{"formula": "Hf₂PdN", "sg": "#160", "xc": "PBEsol", "formation energy [eV per atom]": -1.17}
{"formula": "Be₂Al₂Si₂P₅N", "sg": "#1", "xc": "HSE06", "remark": "doubtful: it includes the strain energy of another functional's geometry", "formation energy [eV per atom]": -0.50}